Simulation summary

At the r2SCAN+U level, rhombohedral NiGe(BO₃)₂ [R-3] (T = 300 K) shows a lattice thermal conductivity of 22 W/(m K), an isotopically pure lattice thermal conductivity of 23 W/(m K), a lattice thermal conductivity in 100 nm grains of 13 W/(m K), a lattice thermal diffusivity of 7.5 mm²/s, an isochoric heat capacity of 2.88 MJ/(m³ K) and a heat capacity weighted anharmonic linewidth percent of frequency of 0.84.